First-principles data

At the r2SCAN+rVV10 level, SnW<sub>2</sub>Se<sub>6</sub> (C2/m, #12) shows a formation energy of -0.45 eV/atom.

At the r2SCAN meta-GGA level, RbSr<sub>2</sub>TaO<sub>5</sub> (Immm, #71) (remark: without LO-TO splitting) shows an ω<sub>max</sub>(Γ) of 708 cm⁻¹.

According to PET-OMAD-S (machine-learned potential), Ba<sub>2</sub>BiI (R-3m, #166) has a C<sub>44</sub> of 13.74 GPa, a Hill-averaged Poisson ratio of 0.261, a v<sub>L</sub> (polycrystal) of 2.451 km/s, a v<sub>t</sub> (polycrystal) of 1.395 km/s and an elastic-constant Debye temperature T<sub>D</sub> of 129.7 K.

According to DFT-LDA, CdI2-type GeI2 (P-3m1) (+0.75% biaxial strain in the (0001) plane) has a lowest ω<sub>opt</sub>(Γ) (< 0 if imaginary) of 84.50 cm⁻¹.